dinickel silicide (Ni₂Si) (space group Pnma, #62), Ti-for-Si substitution, Δμ_i ≤ 0 and vacancy E_f ≥ 0 as the only bounds on the rich limits, no limits from other compounds by r2SCAN (remark: not checked against measurements) → Ti impurity formation energy in the Ni-rich limit, referenced to bulk Ti -1.07 eV, Ti impurity formation energy in the Si-rich limit, referenced to bulk Ti 0.51 eV
pristine Cu(111) surface, reaction NMe2* → NMe* + CH3* (ligand's decomposition on a metal; following HNMe2 → NMe2* + H), 0.88 nm² surface cell by transition-state theory on RPBE//r2SCAN+rVV10 (remark: not checked against measurements) → base-10 logarithm of the barrier-crossing rate constant in s⁻¹ at 100 °C -10.4, base-10 logarithm of the barrier-crossing rate constant in s⁻¹ at 200 °C -5.4, base-10 logarithm of the barrier-crossing rate constant in s⁻¹ at 300 °C -2.1, base-10 logarithm of the barrier-crossing rate constant in s⁻¹ at 400 °C 0.2
bare TiN(100), Cl atom (in Cl3Si; bonded to Si) of the adsorbed product of the step SiCl3* → SiCl2* + Cl* (earlier: Si2Cl6 dissociates at its bond to SiCl3; SiCl3 = trichlorosilyl), coverage 0.86 per nm² by RPBE ΔSCF on r2SCAN+rVV10 geometries (remark: its lab check passed, but had no case like this; the program warned about the relaxation's electronic state; the product may have lower forms; a charge-transfer final state, so the main line may lie higher) → Cl 2p3/2 core-level binding energy relative to E_F (calibrated against one experimental peak) 199.66 eV
sinoite (disilicon dinitride oxide), pair made of a N-on-O antisite and a N-on-O antisite, charge +1, spin 1/2, about Cs symmetry, nucleus: N with 1 N at 1.37 Å and 2 Si at 1.84 Å, part of the defect, 1.37 Å from the atom with the most spin by r2SCAN on HSE06 geometries → e²Qq/h (¹⁴N) 3.91 MHz, integrated spin magnetization in the atom's Voronoi volume 0.391 electrons
In-Ga-Zn oxide (amorphous, 2:1:2 metal atomic ratio), O atom (neighbours Ga at 1.91 Å (which has 4 O), Zn at 2.02 Å (4 O), Zn at 2.15 Å (4 O), In at 2.18 Å (5 O); 2.38 Å from the defect) at an O vacancy (charge +2; the missing O was bonded to 1 In, 1 Ga and 2 Zn; nearest metals Ga at 2.1 Å, Zn at 2.4 Å, In at 2.6 Å, Zn at 2.8 Å and In at 3.1 Å), convolved with a 1 eV broadening function, energies calibrated on the observed peak of ZnO by r2SCAN with a full core hole (remark: not checked against measurements; a learned potential made the glass; includes a lasting rearrangement of the glass) → peak absorption cross section at the oxygen K edge (1st peak out of 4) 1.07 Mb, maximum cross-section σ_max of O K-edge absorption peak 2 of 4 0.48 Mb, absolute height of the 3rd of 4 oxygen K-edge absorption peaks 0.45 Mb, O K-edge NEXAFS peak height (absolute cross section, 4th of 4 peaks) 0.44 Mb
GaN(0001), with three F for every four top Ga atoms, etch step *GaF + HCl(g) → *GaF-Cl + H (on 1 N), where Cl is shared with Ga (HCl splitting its H-Cl bond), at a site where one Ga atom starts bonded to F at 1.77, N at 1.95, N at 1.97, N at 1.97 Å, 1.05 nm² cell by HSE06-D3(BJ)//r2SCAN+rVV10 (remark: not checked against measurements; the polar slab has an unscreened field) → ΔE_ads before reaction (negative if bound) -0.21 eV
hafnium zirconate (HfZrO₄) (space group Pc, #7), pair made of an Al-for-Zr substitution and a Ga-for-Hf substitution, polar orthorhombic phase, Hf and Zr in alternate (001) planes, charge -1, spin 1/2, about C1 symmetry, nucleus: Zr with 7 O at 2.01 to 2.42 Å, 2.42 Å from the atom with the most spin by r2SCAN on HSE06 geometries (remark: this charge is never the stable one) → ⁹¹Zr quadrupole coupling constant C_Q -35.2 MHz, integrated spin magnetization in the atom's Voronoi volume -0.010 electrons
CH₂CHCHC on the Al/Cu-terminated (101) facet of the θ phase of CuAl₂ by optB88-vdW//rev-vdW-DF2 (remark: the same calculation in rev-vdW-DF2 missed its lab check; the surface itself rearranges) → formation energy referenced to gas-phase CH₄ and H₂ 4.76 eV
surface reaction MoO₂Br₂* + H* → MoO₂Br* + HBr* on an Mo/Si-terminated tetragonal MoSi₂(110) slab by optB88-vdW//rev-vdW-DF2 (remark: this method puts whole depositions too far uphill) → ΔE_rxn (species adsorbed separately) 1.36 eV
lead zirconate titanate 50/50 (Pb₂ZrTiO₆) (space group R3m, #160), Li interstitial defect by r2SCAN → nearest-neighbor Li-O distance (charge state +1) 1.97 Å
aluminium nitride (AlN), pair made of a Sc-for-Al substitution and a N self-interstitial, charge +1, spin 1, about Cs symmetry, nucleus: Sc with 6 N at 2.02 to 2.55 Å, part of the defect, 2.14 Å from the atom with the most spin by DD-PBE0 on HSE06 geometries (remark: not checked against measurements) → ⁴⁵Sc quadrupolar coupling constant C_Q -40.1 MHz
gallium monoarsenide (GaAs), W-for-Ga substitution, charge 0, spin 1/2, about D2d symmetry, nucleus: As with 1 W at 2.45 Å and 3 Ga at 2.47 Å, 2.45 Å from the atom with the most spin, mean of 4 alike by HSE06 (remark: the ground state is unsure; the isotropic part lacks core polarization; in a test radical the isotropic part was over 25% off the all-electron value) → A_iso(⁷⁵As) -50.5 MHz, axial hyperfine interaction parameter b for ⁷⁵As (where A∥ = a + 2b) -4.11 MHz
clean niobium (110) surface, ordered monolayer of the thiol C8H18S (R-SH → RS* + ½ H2, R = octyl), coverage 5.21 molecules nm⁻², 2 per surface cell by optB88-vdW on rev-vdW-DF2 geometries (remark: not checked against measurements) → per-molecule reaction energy ΔE_r (from the uncoated surface and gaseous reactant, ΔE_r < 0 favorable) -3.35 eV
bixbyite In2O3 (space group Ia-3), vanadium (V, which isn't a vacancy) on In's site, charge 0, spin 1, on the In site with 6 O at a mean 2.19 Å, about C2 symmetry, nucleus: V with 6 O at 2.02 to 2.15 Å, part of the defect and with the most spin by r2SCAN on HSE06 geometries (remark: not checked against measurements) → ⁵¹V nuclear quadrupole coupling constant (NQCC) 6.08 MHz
Si-site P complexed with H in the vicinity of the Si(001)–SiO₂ interface, located in Si, interface 1 at a distance of 7.8 Å by HSE06 (remark: one site in one model; the passivant doesn't stay bonded at the defect; this method missed its lab check) → Fermi energy relative to the Si VBM at which charge states +2 and 0 are equally stable 0.25 eV
rock-salt MgO with 2 Ga on Mg sites and 1 Mg vacancy in a 16-formula-unit supercell, lowest-energy config. found, stress = 0, SG I4/mmm by PBEsol (remark: not checked against measurements) → calculated E_gap 3.98 eV
regular As–As bond with an extra H near the interface of As-terminated In₀.₅Ga₀.₅As(001) capped by Al₂O₃, 1.2 Å from interface 2 on the In₀.₅Ga₀.₅As side, bottom As-terminated In₀.₅Ga₀.₅As(001) surface in contact with Al₂O₃ by HISS (remark: one site in one model; a metastable level in HSE06; includes a wider rearrangement of the stack; the same calculation in HSE06 missed its lab check) → E(0/-1) − E_V, with E_V of In₀.₅Ga₀.₅As 0.49 eV
transition state in the aqueous cleavage of the Hf-N bond of Hf(OH)3-NHHf(OH)3 (a cluster model of the oxidised surface of a nitride of Hf) by acid hydrolysis with H3O⁺, 3 further explicit waters, etchant at 1 mol/L, hydrolysis; at this point: Hf-N breaks by ωB97M-V/SMD//B3LYP-D4 (remark: the vibrations don't confirm a saddle) → Wiberg bond index of the Hf–N bond to the leaving group 0.04, IAO charge on the central Hf atom 1.80 e, IAO atomic charge on the departing N atom -0.96 e
polar Pca2₁ HfO₂ with cation-site fractions of 3.12% Mg and 3.12% Mo, fully relaxed Hf₃₀MgMoO₆₄ supercell, one special quasi-random structure by r2SCAN+rVV10 → effective number of nearest neighbors of O 3.4, d_mean(O), bond length 2.119 Å
amorphous ternary oxide containing gallium and zinc in a mole ratio of 2 to 1, O atom (bonded to 3 Ga; 1.66 Å from the defect) at an O vacancy with one H 3.4 Å away (charge +1; as H on metal; the missing O was bonded to 2 Ga and 1 Zn; the metals nearest to the vacant site are Ga at 1.7 Å, Ga at 2.0 Å, Zn at 2.1 Å, Ga at 3.3 Å and Zn at 3.4 Å) by r2SCAN (remark: not checked against measurements; a learned potential made the glass; without the cell's charged background, about 0.2 eV higher per unit of positive charge; with the core hole its sign may differ) → initial-state ΔBE(O 1s) vs. the O mean in the defect-free film 0.61 eV, O 1s binding energy shift without final-state effects, relative to the same atom in the absence of the defect -0.19 eV
amorphous Ta₂O₅ bearing 4.7 OH groups per square nanometer, C atom (in C12H29N3Ta; bonded to N and 3 C) of the adsorbed product of the step O-H* + Ta(NtBu)(NEt2)3 → O-Ta(NtBu)(NEt2)2* + HNEt2, adsorbate coverage of 0.79 per nm² by r2SCAN on r2SCAN+rVV10 geometries (remark: one small patch, and a learned potential made the glass; the surface is metastable, as it has a lower form; the product may have lower forms) → ground-state partial charge on C from Bader analysis 0.49 e, Bader charge of C with the core hole (hole charge included) -0.66 e, ΔN_Bader of the adsorbate (core-hole state minus ground state, overestimates charge transfer) 0.12
indium monophosphide (InP), pair made of a S-for-P substitution and a vacant In site, charge 0, spin 1, about Cs symmetry, nucleus: P with 3 In at 2.55 to 2.56 Å, with the most spin, mean of 2 alike by PBEsol on HSE06 geometries (remark: the ground state is unsure; the isotropic part lacks core polarization; in a test radical the isotropic part was over 25% off the all-electron value) → A_iso(³¹P) 106 MHz, axial hyperfine parameter b of phosphorus-31 (with A∥ = a + 2b) 92.6 MHz
silicon carbodiimide nitride (Si₂CN₄) (space group Aea2, #41), Pd-for-Si substitution by G0W0 from r2SCAN + r2SCAN relaxation energies (remark: less sure for a partly filled d or f shell; the host's gap may be too narrow; a doubtful quasiparticle; not converged with the cell's size; not checked against measurements) → (+/0) defect level above the top of the valence band 1.18 eV
the reaction cyclo[CH(SiCl3)CHCHCHCH]* → cyclo[CH(SiCl2)CHCHCHCH]* + Cl* on Si-terminated Mo5Si3(110) by optB88-vdW//rev-vdW-DF2 (remark: the same calculation in rev-vdW-DF2 missed its lab check) → forward activation barrier from the adsorbed reactant 0.94 eV, transition-state energy referenced to the vapour-phase reactant -0.74 eV
zinc-blende boron monophosphide (space group F-43m, #216), Er-for-B substitution by HSE06 → nearest-neighbor Er-P distance (charge state +1) 2.43 Å, distance of the Er atom from the lattice site, charge +1 0.82 Å, nearest-neighbor Er-P distance (charge state 0) 2.46 Å, distance of the Er atom from the lattice site, charge 0 0.81 Å
otherwise H-covered InN(0001), reaction Ga(C2H5)3(g) + NH2* → NH(Ga(C2H5)2)* + C2H6(g) (exchange with a surface group; the two bonds swap partners) at a surface In atom, H on three top atoms in four, a neighbouring In bears H, 1.30 nm² cell by r2SCAN+rVV10 (remark: the surface rearranged as it relaxed) → product-state bond length of the newly formed Ga–N bond 1.85 Å
dysprosium(III) oxide (Dy₂O₃) (space group Ia-3, #206), Ag-for-Dy substitution, Wyckoff 8a site with 6 O neighbours, mean distance 2.28 Å, chemical potentials set to the elemental phases by HSE06 (remark: the guest's 4f shell is frozen; not checked against measurements) → defect formation energy at the valence band maximum (q = -2) 14.94 eV
α-cristobalite SiO₂(101) with 4.9 F atoms per nm², ligand transfer F* + CCl4 → Cl* + CFCl3, which hands Cl to a top Si atom (originally bonded to 3 O and 1 F), 1.63 nm² surface cell by HSE06-D3(BJ)//r2SCAN+rVV10 (remark: r2SCAN+rVV10 missed its lab check on barriers; the saddle may be that of another motion) → E(TS) − E(adsorbed state) 2.51 eV, transition-state energy vs. reactants at infinite separation 2.14 eV, activation energy of the reverse reaction, measured from the adsorbed products 2.25 eV, overall energy barrier, desorption included (largest energy rise from any state to any later state) 2.51 eV
amorphous ternary oxide containing indium and zinc in a mole ratio of 1 to 2, O atom (neighbours Zn at 1.97 Å (which has 4 O), In at 2.08 Å (4 O), In at 2.16 Å (5 O), In at 2.55 Å (6 O); 3.02 Å from the defect) at interstitial H (charge -1; as H on metal; nearest metals Zn at 1.7 Å, In at 2.0 Å, Zn at 2.7 Å, In at 2.8 Å and Zn at 2.9 Å) by r2SCAN (remark: such values missed their lab check; a learned potential made the glass; usually not the lowest form at this charge; includes a lasting rearrangement of the glass; the sign means little, as η is near 1) → oxygen-17 quadrupolar coupling C_Q 1.40 MHz, quadrupolar asymmetry parameter η_Q 0.95
amorphous Ga-Zn oxide (Ga:Zn = 1:5), Zn atom (bonded to 4 O; 3.64 Å from the defect) at interstitial H (charge -1; as H on metal; nearest metals Zn at 1.6 Å, Zn at 1.6 Å, Zn at 2.8 Å, Zn at 2.9 Å and Zn at 3.2 Å) by r2SCAN (remark: not checked against measurements; a learned potential made the glass; usually not the lowest form at this charge; includes a lasting rearrangement of the glass; without the cell's charged background, about 0.2 eV higher per unit of positive charge; with the core hole its sign may differ) → initial-state ΔBE(Zn 1s) vs. the Zn mean in the defect-free film 0.43 eV, Zn 1s binding energy shift without final-state effects, relative to the same atom in the absence of the defect 0.13 eV
amorphous InGaZnO4 (cooled at 3 K/ps), O atom (bonded to 1 In and 3 Zn; 3.30 Å from the defect) at interstitial H (charge -1; as a hydroxyl; nearest metals Zn at 2.5 Å, In at 2.5 Å, Zn at 2.5 Å, In at 2.6 Å and Zn at 2.6 Å) by r2SCAN (remark: such values missed their lab check; a learned potential made the glass; it may ionize in a larger cell; metals trap two of the electrons, and in HSE06 such forms are almost never as stable as charge +1; includes a lasting rearrangement of the glass) → oxygen-17 quadrupolar coupling C_Q 4.22 MHz, quadrupolar asymmetry parameter η_Q 0.39
reaction Co(Me-amd)2* → Co(CH3NC(CH2)NCH3)(Me-amd)* + H* on Si-terminated CoSi2(111) precovered with 2.7 N(CH3)2 per nm², 1.49 nm² cell, Me-amd: N,N'-dimethylacetamidinate by harmonic transition-state theory on RPBE//rev-vdW-DF2 (remark: an adsorbed state may be short-lived; may be too fast, as any rise to the separated fragments isn't counted; the reactant is unbound in this method, so this means little) → log10(k_f/s⁻¹) at 200 °C 3.2, log10(k_f/s⁻¹) at 300 °C 4.9, log10(k_f/s⁻¹) at 400 °C 6.1